DFT results

non-crystalline InGaZnO4 formed by cooling at 270 kelvin per picosecond, Ga atom (neighbours O at 1.83, 1.85, 1.87 and 1.93 Å; nearest metal Zn at 3.19 Å; 2.29 Å from the defect) at interstitial H (charge 0; as H on metal; nearest metals Zn at 1.8 Å, Ga at 2.3 Å, Zn at 2.4 Å, Ga at 2.5 Å and Ga at 3.3 Å) | r2SCAN (remark: a learned potential made the glass; the structure isn't a minimum in HSE06; this form is never the stable one in HSE06) | site-projected s spin magnetisation (PAW sphere): -0.003 electrons | α minus β p-electron population in the atom's PAW sphere: -0.005 electrons | d-projected spin population within the atomic PAW sphere: 0.001 electrons
a-GaZnO (Ga:Zn = 1:1), Ga atom (neighbours O at 1.84, 1.85, 1.86 and 1.89 Å; nearest metal Zn at 3.18 Å; 4.83 Å from the defect) at an O vacancy (charge +1; the missing O was bonded to 1 Ga and 3 Zn; nearest metals Ga at 1.8 Å, Zn at 2.1 Å, Zn at 2.7 Å, Ga at 2.8 Å and Zn at 3.1 Å) | r2SCAN (remark: a learned potential made the glass; this form is never the stable one in HSE06) | site-projected s spin magnetisation (PAW sphere): 0.005 electrons | α minus β p-electron population in the atom's PAW sphere: 0.005 electrons | d-projected spin population within the atomic PAW sphere: 0.001 electrons
amorphous InGaZnO_x (In/Ga/Zn molar ratio 4/1/1), In atom (neighbours O at 2.04, 2.08, 2.09 and 2.09 Å; H at 2.21 Å; nearest metal Zn at 3.12 Å; 2.21 Å from the defect) at interstitial H (charge 0; as H on metal; nearest metals Zn at 2.0 Å, In at 2.2 Å, Zn at 2.6 Å, In at 2.8 Å and In at 3.1 Å) | r2SCAN (remark: a learned potential made the glass; the structure isn't a minimum in HSE06; this form is never the stable one in HSE06) | site-projected s spin magnetisation (PAW sphere): -0.011 electrons | α minus β p-electron population in the atom's PAW sphere: -0.003 electrons | d-projected spin population within the atomic PAW sphere: 0.014 electrons
amorphous InGaZnO_x (In/Ga/Zn molar ratio 5/1/6), Zn atom (neighbours O at 1.94, 1.95 and 2.06 Å; nearest metal Zn at 2.85 Å; 1.8 Å from the defect) at an O vacancy (charge +1; the missing O was bonded to 1 In, 1 Ga and 2 Zn; nearest metals Ga at 1.7 Å, Zn at 1.8 Å, Zn at 2.0 Å, In at 2.6 Å and Zn at 3.3 Å) | LAK on r2SCAN geometries (remark: a learned potential made the glass; this form is never the stable one in HSE06) | site-projected s spin magnetisation (PAW sphere): 0.024 electrons | α minus β p-electron population in the atom's PAW sphere: 0.036 electrons | d-projected spin population within the atomic PAW sphere: 0.011 electrons
a-InZnO (In:Zn = 2:1), H atom (neighbours Zn at 1.72 Å (which has 4 O), In at 2.30 Å (6 O); nearest O at 2.40 and 2.52 Å) with the most spin in its sphere at interstitial H (charge 0; as H on metal; nearest metals Zn at 1.7 Å, In at 2.3 Å, Zn at 2.4 Å, Zn at 2.6 Å and In at 3.2 Å) | LAK on r2SCAN geometries (remark: a learned potential made the glass; the structure isn't a minimum in HSE06; this form is never the stable one in HSE06) | site-projected s spin magnetisation (PAW sphere): 0.203 electrons
a-GaZnO (Ga:Zn = 5:1), O atom (neighbours Ga at 1.83 Å (which has 3 O), Ga at 1.89 Å (5 O), Zn at 1.92 Å (4 O); 3.25 Å from the defect) at an O vacancy holding one H (charge 0; as H on metal; the missing O was bonded to 3 Ga; nearest metals Ga at 1.6 Å, Ga at 1.8 Å, Ga at 2.0 Å, Ga at 3.5 Å and Ga at 3.5 Å) | r2SCAN (remark: a learned potential made the glass; the structure isn't a minimum in HSE06; this form is never the stable one in HSE06) | site-projected s spin magnetisation (PAW sphere): 0.002 electrons | α minus β p-electron population in the atom's PAW sphere: 0.051 electrons
amorphous InGaZnO_x (In/Ga/Zn molar ratio 1/1/2), Ga atom (neighbours O at 1.80, 1.81, 1.84 and 1.93 Å; nearest metal Zn at 3.07 Å; 4.36 Å from the defect) at an O vacancy (charge +1; the missing O was bonded to 2 Ga and 1 Zn; nearest metals Ga at 1.7 Å, Ga at 2.2 Å, Ga at 3.1 Å, Zn at 3.3 Å and Zn at 3.4 Å) | HSE06 on r2SCAN geometries (remark: a learned potential made the glass; this form is never the stable one in HSE06) | site-projected s spin magnetisation (PAW sphere): 0.005 electrons | α minus β p-electron population in the atom's PAW sphere: 0.005 electrons | d-projected spin population within the atomic PAW sphere: 0.002 electrons
amorphous InGaZnO_x (In/Ga/Zn molar ratio 1/1/4), Zn atom (neighbours O at 1.95, 2.10, 2.15, 2.16 and 2.19 Å; nearest metal Zn at 2.67 Å; 4.4 Å from the defect) at interstitial H (charge 0; as H on metal; nearest metals Zn at 1.7 Å, Zn at 1.7 Å, Zn at 3.3 Å, Ga at 3.4 Å and In at 3.5 Å) | LAK on r2SCAN geometries (remark: a learned potential made the glass; the structure isn't a minimum in HSE06; this form is never the stable one in HSE06) | site-projected s spin magnetisation (PAW sphere): -0.003 electrons | α minus β p-electron population in the atom's PAW sphere: -0.002 electrons | d-projected spin population within the atomic PAW sphere: 0.009 electrons
a-GaZnO (Ga:Zn = 1:2), O atom (neighbours Zn at 1.89 Å (which has 3 O), Ga at 1.93 Å (4 O), Zn at 2.02 Å (4 O), Zn at 2.31 Å (5 O); 2.36 Å from the defect) at an O vacancy (charge +1; the missing O was bonded to 1 Ga and 2 Zn; nearest metals Ga at 1.8 Å, Zn at 2.1 Å, Zn at 2.3 Å, Zn at 3.2 Å and Ga at 3.4 Å) | r2SCAN (remark: a learned potential made the glass; it may ionize in a larger cell; this form is never the stable one in HSE06) | site-projected s spin magnetisation (PAW sphere): 0.012 electrons | α minus β p-electron population in the atom's PAW sphere: 0.051 electrons
a-InZnO (In:Zn = 1:2), In atom (neighbours O at 2.09, 2.09, 2.10, 2.15 and 2.33 Å; nearest metal Zn at 3.11 Å; 4.37 Å from the defect) at an O vacancy (charge +1; the missing O was bonded to 4 In; nearest metals In at 1.9 Å, In at 2.0 Å, In at 2.5 Å, Zn at 2.9 Å and In at 3.0 Å) | HSE06 on r2SCAN geometries (remark: a learned potential made the glass; it may ionize in a larger cell; this form is never the stable one in HSE06) | site-projected s spin magnetisation (PAW sphere): 0.001 electrons | α minus β p-electron population in the atom's PAW sphere: 0.000 electrons | d-projected spin population within the atomic PAW sphere: 0.000 electrons
amorphous InGaZnO_x (In/Ga/Zn molar ratio 1/3/6), Ga atom (neighbours O at 1.82, 1.83, 1.90 and 1.91 Å; nearest metal Zn at 2.70 Å; 5.14 Å from the defect) at an O vacancy (charge +1; the missing O was bonded to 1 In and 2 Zn; nearest metals In at 2.0 Å, Zn at 2.5 Å, Zn at 2.9 Å, Zn at 2.9 Å and Zn at 3.0 Å) | r2SCAN (remark: a learned potential made the glass; it may ionize in a larger cell; this form is never the stable one in HSE06) | site-projected s spin magnetisation (PAW sphere): 0.003 electrons | α minus β p-electron population in the atom's PAW sphere: 0.002 electrons | d-projected spin population within the atomic PAW sphere: 0.001 electrons
amorphous form of Ga2O3, Ga atom (neighbours O at 1.78, 1.85, 1.89, 1.91 and 2.32 Å; nearest metal Ga at 2.92 Å; 4.92 Å from the defect) at an O vacancy (charge +1; the missing O was bonded to 3 Ga; nearest metals Ga at 1.9 Å, Ga at 2.4 Å, Ga at 3.0 Å, Ga at 3.2 Å and Ga at 3.7 Å) | HSE06 on r2SCAN geometries (remark: a learned potential made the glass; this form is never the stable one in HSE06) | site-projected s spin magnetisation (PAW sphere): 0.001 electrons | α minus β p-electron population in the atom's PAW sphere: 0.001 electrons | d-projected spin population within the atomic PAW sphere: 0.001 electrons
a-InGaO (In:Ga = 1:2), O atom (neighbours Ga at 1.89 Å (which has 3 O), In at 2.12 Å (5 O), In at 2.31 Å (5 O), In at 2.38 Å (6 O); 3.38 Å from the defect) at an O vacancy (charge +1; the missing O was bonded to 3 Ga; nearest metals Ga at 1.8 Å, Ga at 2.0 Å, Ga at 2.2 Å, In at 3.3 Å and Ga at 3.4 Å) | HSE06 on r2SCAN geometries (remark: a learned potential made the glass; this form is never the stable one in HSE06) | site-projected s spin magnetisation (PAW sphere): 0.006 electrons | α minus β p-electron population in the atom's PAW sphere: 0.074 electrons
a-InGaO (In:Ga = 1:5), O atom (neighbours Ga at 1.88 Å (which has 3 O), Ga at 1.89 Å (4 O), In at 2.19 Å (5 O); 2.31 Å from the defect) at an O vacancy holding one H (charge 0; as H on metal; the missing O was bonded to 1 In and 3 Ga; nearest metals Ga at 1.9 Å, Ga at 2.1 Å, In at 2.3 Å, Ga at 2.3 Å and In at 3.5 Å) | HSE06 on r2SCAN geometries (remark: a learned potential made the glass; it may ionize in a larger cell; this form is never the stable one in HSE06) | site-projected s spin magnetisation (PAW sphere): 0.008 electrons | α minus β p-electron population in the atom's PAW sphere: 0.039 electrons
a-InZnO (In:Zn = 1:3), In atom (neighbours O at 2.08, 2.08, 2.09 and 2.09 Å; nearest metal Zn at 3.08 Å; 4.33 Å from the defect) at an O vacancy (charge +1; the missing O was bonded to 1 In and 3 Zn; nearest metals In at 1.9 Å, Zn at 2.0 Å, Zn at 2.1 Å, Zn at 2.3 Å and Zn at 3.4 Å) | HSE06 on r2SCAN geometries (remark: a learned potential made the glass; it may ionize in a larger cell; this form is never the stable one in HSE06) | site-projected s spin magnetisation (PAW sphere): 0.004 electrons | α minus β p-electron population in the atom's PAW sphere: 0.001 electrons | d-projected spin population within the atomic PAW sphere: 0.000 electrons
amorphous In-Ga-Zn oxide (In:Ga:Zn = 1:2:1), O atom (neighbours Ga at 1.83 Å (which has 4 O), Ga at 1.87 Å (4 O), Zn at 1.97 Å (4 O); 2.59 Å from the defect) at interstitial H (charge 0; as H on metal; nearest metals Zn at 1.9 Å, Ga at 2.7 Å, Ga at 3.0 Å, Ga at 3.2 Å and Zn at 3.4 Å) | r2SCAN (remark: a learned potential made the glass; the structure isn't a minimum in HSE06; this form is never the stable one in HSE06) | site-projected s spin magnetisation (PAW sphere): 0.004 electrons | α minus β p-electron population in the atom's PAW sphere: 0.031 electrons
amorphous In-Ga-Zn oxide (In:Ga:Zn = 3:2:1), O atom (neighbours Ga at 1.82 Å (which has 3 O), Ga at 1.89 Å (4 O), In at 2.12 Å (6 O); 3.03 Å from the defect) at an O vacancy (charge +1; the missing O was bonded to 1 In and 2 Ga; nearest metals In at 2.1 Å, Ga at 2.2 Å, Ga at 2.4 Å, Ga at 3.2 Å and In at 3.8 Å) | HSE06 on r2SCAN geometries (remark: a learned potential made the glass; this form is never the stable one in HSE06) | site-projected s spin magnetisation (PAW sphere): 0.008 electrons | α minus β p-electron population in the atom's PAW sphere: 0.050 electrons
amorphous InGaZnO_x (In/Ga/Zn molar ratio 2/1/1), O atom (neighbours Zn at 2.06 Å (which has 4 O), In at 2.11 Å (5 O), In at 2.12 Å (5 O), In at 2.40 Å (6 O); 3.09 Å from the defect) at an O vacancy (charge +1; the missing O was bonded to 3 In and 1 Zn; nearest metals In at 2.1 Å, Zn at 2.2 Å, In at 2.3 Å, In at 2.5 Å and Ga at 3.3 Å) | r2SCAN (remark: a learned potential made the glass; it may ionize in a larger cell; this form is never the stable one in HSE06) | site-projected s spin magnetisation (PAW sphere): 0.006 electrons | α minus β p-electron population in the atom's PAW sphere: 0.037 electrons
a-InGaO (In:Ga = 3:1), Ga atom (neighbours O at 1.80, 1.81 and 1.90 Å; nearest metal Ga at 3.03 Å; 1.95 Å from the defect) with the most spin in its sphere at an O vacancy (charge +1; the missing O was bonded to 2 In and 1 Ga; nearest metals Ga at 2.0 Å, In at 2.3 Å, In at 2.4 Å, Ga at 2.9 Å and In at 3.5 Å) | r2SCAN (remark: a learned potential made the glass; it may ionize in a larger cell; this form is never the stable one in HSE06) | site-projected s spin magnetisation (PAW sphere): 0.058 electrons | α minus β p-electron population in the atom's PAW sphere: 0.058 electrons | d-projected spin population within the atomic PAW sphere: 0.005 electrons
a-InZnO (In:Zn = 1:5), In atom (neighbours O at 2.09, 2.09, 2.10, 2.19 and 2.51 Å; nearest metal Zn at 3.16 Å; 4.92 Å from the defect) at an O vacancy (charge +1; the missing O was bonded to 2 In and 2 Zn; nearest metals In at 2.0 Å, Zn at 2.1 Å, In at 2.5 Å, Zn at 2.6 Å and Zn at 3.4 Å) | LAK on r2SCAN geometries (remark: a learned potential made the glass; it may ionize in a larger cell; this form is never the stable one in HSE06) | site-projected s spin magnetisation (PAW sphere): 0.003 electrons | α minus β p-electron population in the atom's PAW sphere: 0.001 electrons | d-projected spin population within the atomic PAW sphere: 0.000 electrons
amorphous InGaZnO_x (In/Ga/Zn molar ratio 2/1/2), In atom (neighbours O at 2.14, 2.14, 2.15, 2.16 and 2.18 Å; nearest metal Zn at 2.93 Å; 4.56 Å from the defect) at an O vacancy (charge +1; the missing O was bonded to 2 In and 1 Zn; nearest metals In at 2.0 Å, In at 2.1 Å, Zn at 2.3 Å, Zn at 2.9 Å and Ga at 3.6 Å) | LAK on r2SCAN geometries (remark: a learned potential made the glass; it may ionize in a larger cell; this form is never the stable one in HSE06) | site-projected s spin magnetisation (PAW sphere): 0.003 electrons | α minus β p-electron population in the atom's PAW sphere: 0.000 electrons | d-projected spin population within the atomic PAW sphere: 0.000 electrons
amorphous InGaZnO_x (In/Ga/Zn molar ratio 1/3/2), O atom (neighbours Ga at 1.84 Å (which has 3 O), Ga at 2.04 Å (4 O), Zn at 2.11 Å (5 O), In at 2.34 Å (5 O); 2.87 Å from the defect) at an O vacancy (charge +1; the missing O was bonded to 2 Ga and 1 Zn; nearest metals Ga at 1.8 Å, Ga at 1.8 Å, Zn at 2.1 Å, Ga at 2.9 Å and Zn at 3.5 Å) | HSE06 on r2SCAN geometries (remark: a learned potential made the glass; this form is never the stable one in HSE06) | site-projected s spin magnetisation (PAW sphere): 0.004 electrons | α minus β p-electron population in the atom's PAW sphere: 0.057 electrons
amorphous Ga-Zn oxide (Ga:Zn = 1:5), O atom (neighbours Zn at 1.95 Å (which has 4 O), Zn at 2.00 Å (4 O), Zn at 2.02 Å (4 O), Zn at 2.11 Å (3 O); 2.23 Å from the defect) at an O vacancy (charge +1; the missing O was bonded to 4 Zn; nearest metals Zn at 1.8 Å, Zn at 2.1 Å, Zn at 2.3 Å, Zn at 2.5 Å and Zn at 3.4 Å) | HSE06 on r2SCAN geometries (remark: a learned potential made the glass; this form is never the stable one in HSE06) | site-projected s spin magnetisation (PAW sphere): 0.008 electrons | α minus β p-electron population in the atom's PAW sphere: 0.036 electrons
amorphous InGaZnO_x (In/Ga/Zn molar ratio 3/1/2), Ga atom (neighbours O at 1.81, 1.83, 1.86 and 1.94 Å; nearest metal In at 2.98 Å; 5.4 Å from the defect) at an O vacancy holding one H (charge 0; as H on metal; the missing O was bonded to 3 In; nearest metals In at 2.0 Å, In at 2.2 Å, In at 2.4 Å, Zn at 3.4 Å and Zn at 3.5 Å) | LAK on r2SCAN geometries (remark: a learned potential made the glass; it may ionize in a larger cell; this form is never the stable one in HSE06) | site-projected s spin magnetisation (PAW sphere): 0.006 electrons | α minus β p-electron population in the atom's PAW sphere: 0.004 electrons | d-projected spin population within the atomic PAW sphere: 0.001 electrons
amorphous InGaZnO_x (In/Ga/Zn molar ratio 1/4/1), Ga atom (neighbours O at 1.85, 1.87, 1.88 and 1.95 Å; nearest metal Ga at 2.93 Å; 5.34 Å from the defect) at an O vacancy (charge +1; the missing O was bonded to 3 Ga; nearest metals Ga at 1.8 Å, Ga at 2.4 Å, Ga at 2.8 Å, Ga at 2.9 Å and Ga at 3.1 Å) | LAK on r2SCAN geometries (remark: a learned potential made the glass; this form is never the stable one in HSE06) | site-projected s spin magnetisation (PAW sphere): 0.003 electrons | α minus β p-electron population in the atom's PAW sphere: 0.002 electrons | d-projected spin population within the atomic PAW sphere: 0.000 electrons
amorphous InGaZnO_x (In/Ga/Zn molar ratio 4/2/3), In atom (neighbours O at 2.09, 2.12, 2.14, 2.21 and 2.42 Å; nearest metal In at 3.07 Å; 4.55 Å from the defect) at an O vacancy (charge +1; the missing O was bonded to 4 In; nearest metals In at 2.2 Å, In at 2.3 Å, In at 2.4 Å, In at 2.5 Å and In at 3.2 Å) | r2SCAN (remark: a learned potential made the glass; it may ionize in a larger cell; this form is never the stable one in HSE06) | site-projected s spin magnetisation (PAW sphere): 0.012 electrons | α minus β p-electron population in the atom's PAW sphere: 0.002 electrons | d-projected spin population within the atomic PAW sphere: 0.000 electrons